DFT results

[rev-vdW-DF2] germanium incorporated at one Si lattice site 3.1 Å beneath the PtSi(011) surface (Si-terminated), indices refer to a cell with b < a < c (remark: this method missed its lab check on pure metals): substitution energy (Ge taken from solid Ge, Si returned to solid Si) = 0.57 eV, segregation energy (from the like site 5.1 Å deep, negative if this site is favored) = 0.10 eV
[BEEF-vdW on rescaled rev-vdW-DF2 geometries] molybdenum incorporated at one Si lattice site 2.7 Å beneath the IrSi(011) surface (Si-terminated), indices refer to a cell with b < a < c (remark: the same calculation in rev-vdW-DF2 missed its lab check on pure metals; a whole plane shifted sideways, so it may depend on the slab's size): substitution energy (Mo taken from solid Mo, Si returned to solid Si) = 2.07 eV
[r2SCAN+rVV10 on rescaled rev-vdW-DF2 geometries] substitutional Ti atom in the top layer of Ru(101̄0) (remark: the same calculation in rev-vdW-DF2 missed its lab check on pure metals): substitution energy (Ti taken from solid Ti, Ru returned to solid Ru) = -1.80 eV, segregation energy (from the like site 4.6 Å deep, negative if this site is favored) = -0.65 eV
[r2SCAN+rVV10 on rescaled rev-vdW-DF2 geometries] Si-terminated (112) slab of tetragonal MoSi₂ with Br substituted at one Si site 0.5 Å below the surface, structural relaxation displaces bromine from the site (remark: the same calculation in rev-vdW-DF2 missed its lab check on pure metals): substitution energy (Br taken from gaseous HBr minus ½ H2, Si returned to solid Si) = -0.54 eV, segregation energy (from the like site 4.4 Å deep, negative if this site is favored) = -4.60 eV
[RPBE on rescaled rev-vdW-DF2 geometries] N in place of one Ir atom 3.8 Å below the Ir(100) surface, N relaxes off the site (remark: the same calculation in rev-vdW-DF2 missed its lab check on pure metals; the real surface reconstructs, unlike this one): substitution energy (N taken from gaseous NH3 minus 3/2 H2, Ir returned to solid Ir) = 4.93 eV
[rev-vdW-DF2] Al in place of one Si atom 5.4 Å below the Si-terminated C49-TiSi2(021) surface, axes a < c < b (remark: this method missed its lab check on pure metals; the real surface would probably be partly covered by its own adatoms): substitution energy (Al taken from solid Al, Si returned to solid Si) = 0.35 eV
[r2SCAN+rVV10 on rescaled rev-vdW-DF2 geometries] Pt substituting for one Si atom at a depth of 0.3 Å in Ni/Si-terminated NiSi(111), indices refer to a cell with b < a < c (remark: the same calculation in rev-vdW-DF2 missed its lab check on pure metals): substitution energy (Pt taken from solid Pt, Si returned to solid Si) = 0.60 eV, segregation energy (from the like site 4.9 Å deep, negative if this site is favored) = -0.89 eV
[BEEF-vdW on rescaled rev-vdW-DF2 geometries] substitutional Al atom in the topmost atomic layer of the stepped Rh(211) surface (remark: the same calculation in rev-vdW-DF2 missed its lab check on pure metals): substitution energy (Al taken from solid Al, Rh returned to solid Rh) = -2.08 eV, segregation energy (from the like site 4.5 Å deep, negative if this site is favored) = -0.37 eV
[r2SCAN+rVV10 on rescaled rev-vdW-DF2 geometries] Sn_Mo in Mo(111) (site depth 0.7 Å) (remark: the same calculation in rev-vdW-DF2 missed its lab check on pure metals): substitution energy (Sn taken from solid α-Sn, Mo returned to solid Mo) = -0.68 eV, segregation energy (from the like site 5.2 Å deep, negative if this site is favored) = -1.69 eV
[BEEF-vdW on rescaled rev-vdW-DF2 geometries] substitutional Hf atom in the top layer of Cu(100) (remark: the same calculation in rev-vdW-DF2 missed its lab check on pure metals): substitution energy (Hf taken from solid Hf, Cu returned to solid Cu) = 0.68 eV, segregation energy (from the like site 5.4 Å deep, negative if this site is favored) = 0.50 eV
[rev-vdW-DF2] zirconium incorporated at one Si lattice site 1.5 Å beneath the CoSi₂(111) surface (Si-terminated) (remark: this method missed its lab check on pure metals; the thin clean slab is slightly more stable with its upper planes slid): substitution energy (Zr taken from solid Zr, Si returned to solid Si) = 0.40 eV, segregation energy (from the like site 6.1 Å deep, negative if this site is favored) = -0.06 eV
[RPBE on rescaled rev-vdW-DF2 geometries] O in place of one Si atom in the top plane of the Si-terminated MnP-type RhSi(011) surface, b < a < c setting, O relaxes off-site (remark: the same calculation in rev-vdW-DF2 missed its lab check on pure metals): substitution energy (O taken from gaseous H2O minus H2, Si returned to solid Si) = 2.48 eV, segregation energy (from the like site 4.2 Å deep, negative if this site is favored) = -1.62 eV
[RPBE on rescaled rev-vdW-DF2 geometries] one fluorine atom incorporated in delta-phase Ni₂Si at the nickel lattice site 0.7 Å below the (100) surface terminated by nickel, b < a < c setting, F relaxes off-site (remark: the same calculation in rev-vdW-DF2 missed its lab check on pure metals; the clean slab may be magnetic): substitution energy (F taken from gaseous HF minus ½ H2, Ni returned to ferromagnetic solid Ni) = -0.12 eV